Simulation summary

Task: estimate the GGA-PBEsol result for TaWN2 in P3m1.
Answer: a-axis lattice constant 3.029 Å, lattice parameter c 6.154 Å, crystal density 13.34 g cm⁻³, average nearest-neighbor distance 1.961 Å and separation of the closest pair of atoms 1.941 Å

Q: What does GGA-PBEsol give for tetragonal AlInPSb in P-4m2?
A: The a-axis lattice constant is 4.242 Å and the lattice parameter c is 12.02 Å.